Calculated properties

acetylacetone (enol) adsorbed on amorphous SiO2 with 4.1 OH per nm², undissociated, 0.69 molecules/nm²
functional: r²SCAN+rVV10
remark: this method missed its lab check; one small patch, and a learned potential made the glass; the surface is metastable, as it has a lower form
adsorption energy (negative if bound): -1.15 eV